r2SCAN meta-GGA run on LaPbSbO6 [No. 149], +2% biaxial strain in the (11-20) plane, other dimensions held finished: ΔE vs. the undeformed cell = 9.826 meV per atom, half-trace of the in-plane stress tensor (compression negative) = 5.040 GPa
rVV10 run on Ga2SeS [No. 156], +0.5% uniaxial strain along [1-100] finished: ΔE vs. the undeformed cell = 0.159 meV per atom, uniaxial stress (+ tensile, − compressive) = 0.424 GPa
r2SCAN meta-GGA run on potassium hexafluoroarsenate [No. 148], +3% uniaxial strain along [0001] finished: ΔE vs. the undeformed cell = 1.322 meV per atom, uniaxial stress (+ tensile, − compressive) = 0.958 GPa
r2SCAN meta-GGA run on Ga2AlInAs3Sb [Cm], +1% biaxial strain in the (100) plane finished: ΔE vs. the undeformed cell = 2.267 meV per atom, half-trace of the in-plane stress tensor (compression negative) = 1.395 GPa
BEEF-vdW run on indium monosulfide [No. 160], -3.6% biaxial strain in the (0001) plane, other dimensions held finished: ΔE vs. the undeformed cell = 22.34 meV per atom, half-trace of the in-plane stress tensor (compression negative) = -3.626 GPa
WC run on Y3Rh2Ag [No. 123], -0.75% biaxial strain in the (001) plane finished: ΔE vs. the undeformed cell = 1.125 meV per atom, half-trace of the in-plane stress tensor (compression negative) = -1.088 GPa
HSE06 hybrid DFT run on MnNi3Ga2 [No. 164], +1.5% biaxial strain in the (0001) plane, other dimensions held (remark: doubtful) finished: ΔE vs. the undeformed cell = 6.155 meV per atom, half-trace of the in-plane stress tensor (compression negative) = 5.211 GPa
PET-OMAD-S (machine-learned potential) run on fluorite-type barium fluoride, -2% biaxial strain in the (001) plane finished: ΔE vs. the undeformed cell = 4.395 meV per atom, half-trace of the in-plane stress tensor (compression negative) = -1.821 GPa
DFT (PBEsol) run on CaMgZn2Al [I-4m2], +1.5% biaxial strain in the (001) plane (remark: doubtful) finished: ΔE vs. the undeformed cell = 2.184 meV per atom
MACE-MPA-0 (machine-learned potential) run on wurtzite boron phosphide [No. 186], -1.2% uniaxial strain along [0001] finished: ΔE vs. the undeformed cell = 1.848 meV per atom, uniaxial stress (+ tensile, − compressive) = -4.207 GPa
DFT (PBEsol) run on SnGeO4 [No. 119], -0.8% biaxial strain in the (001) plane finished: ΔE vs. the undeformed cell = 1.264 meV per atom, half-trace of the in-plane stress tensor (compression negative) = -1.936 GPa
r2SCAN meta-GGA run on BaCa2Br6 [No. 162], -1.2% uniaxial strain along [0001] finished: ΔE vs. the undeformed cell = 0.218 meV per atom, uniaxial stress (+ tensile, − compressive) = -0.158 GPa
PET-OMat-S (machine-learned potential) run on Cd2Ge2AsP3 [No. 5], +2% uniaxial strain along [100], other dimensions held finished: ΔE vs. the undeformed cell = 2.862 meV per atom, uniaxial stress (+ tensile, − compressive) = 1.888 GPa
SevenNet-l3i5 (machine-learned potential) run on Mn2AlGe [No. 107], +2% uniaxial strain along [110], other dimensions held finished: ΔE vs. the undeformed cell = 3.884 meV per atom, uniaxial stress (+ tensile, − compressive) = 4.295 GPa
rigid-ion Morse (force field) run on ilmenite-type ZnSnO3 [R-3], +1.5% biaxial strain in the (0001) plane finished: ΔE vs. the undeformed cell = 5.375 meV per atom, half-trace of the in-plane stress tensor (compression negative) = 4.981 GPa
r2SCAN meta-GGA run on SrO2 [C2/c], -0.75% biaxial strain in the (001) plane finished: ΔE vs. the undeformed cell = 0.884 meV per atom, half-trace of the in-plane stress tensor (compression negative) = -1.046 GPa
r2SCAN meta-GGA run on La2Ag4ZnIn3 [Amm2], +4.5% shear strain between [100] and [010] finished: ΔE vs. the undeformed cell = 4.681 meV per atom, τ_shear = 1.340 GPa
r²SCAN+D4 run on ZnAlBO4 [No. 82], +1.6% biaxial strain in the (001) plane finished: ΔE vs. the undeformed cell = 3.170 meV per atom, half-trace of the in-plane stress tensor (compression negative) = 3.185 GPa
DFT-LDA run on CdZn3Te4 [No. 115], -0.8% biaxial strain in the (001) plane finished: ΔE vs. the undeformed cell = 0.672 meV per atom, half-trace of the in-plane stress tensor (compression negative) = -0.465 GPa
DFT-LDA run on Hf2N2S [No. 71], -3.6% uniaxial strain along [010] finished: ΔE vs. the undeformed cell = 16.52 meV per atom, uniaxial stress (+ tensile, − compressive) = -8.951 GPa
optPBE-vdW run on CuAu-ordered GaAlAs2, -0.75% biaxial strain in the (100) plane finished: ΔE vs. the undeformed cell = 1.219 meV per atom, half-trace of the in-plane stress tensor (compression negative) = -1.042 GPa
DFT (PBEsol) run on alpha-beryllium oxide, +4.5% shear strain between [1-100] and [11-20] finished: ΔE vs. the undeformed cell = 6.761 meV per atom, τ_shear = 6.977 GPa
DFT (PBEsol) run on SrHfO3 [Cmcm], +3% biaxial strain in the (010) plane finished: ΔE vs. the undeformed cell = 22.01 meV per atom, half-trace of the in-plane stress tensor (compression negative) = 8.671 GPa
PBEsol+D3(BJ) run on zinc-blende gallium nitride, +4.5% shear strain between [110] and [001] finished: ΔE vs. the undeformed cell = 10.91 meV per atom, τ_shear = 6.942 GPa
r²SCAN+D3(BJ) run on ScSbSe3 [No. 11], -2% uniaxial strain along [100] finished: ΔE vs. the undeformed cell = 2.442 meV per atom, uniaxial stress (+ tensile, − compressive) = -1.496 GPa
DFT (PBEsol) run on Lu2BiAsO8 [C2], +2.4% biaxial strain in the (001) plane, other dimensions held finished: ΔE vs. the undeformed cell = 13.55 meV per atom, half-trace of the in-plane stress tensor (compression negative) = 7.056 GPa
DFT (PBEsol) run on BaCa2SeO6 [No. 148], -2% biaxial strain in the (0001) plane finished: ΔE vs. the undeformed cell = 9.260 meV per atom, half-trace of the in-plane stress tensor (compression negative) = -5.096 GPa
DFT (PBEsol) run on mercury(II) molybdate [No. 15], -1.2% biaxial strain in the (100) plane finished: ΔE vs. the undeformed cell = 1.037 meV per atom, half-trace of the in-plane stress tensor (compression negative) = -1.035 GPa
r2SCAN meta-GGA run on CdIr2Sn2 [No. 164], +3% biaxial strain in the (0001) plane, other dimensions held (remark: doubtful) finished: ΔE vs. the undeformed cell = 31.28 meV per atom
vdW-DF-C09 run on zircon (ZrSiO4), +3% biaxial strain in the (110) plane finished: ΔE vs. the undeformed cell = 18.23 meV per atom, half-trace of the in-plane stress tensor (compression negative) = 8.747 GPa
optB88-vdW run on rhombohedral antimony telluride, +0.8% uniaxial strain along [1-100] finished: ΔE vs. the undeformed cell = 0.311 meV per atom, uniaxial stress (+ tensile, − compressive) = 0.378 GPa
DFT (PBEsol) run on MgCdZnO3 [P-3m1], -1% uniaxial strain along [0001] finished: ΔE vs. the undeformed cell = 0.735 meV per atom, uniaxial stress (+ tensile, − compressive) = -2.204 GPa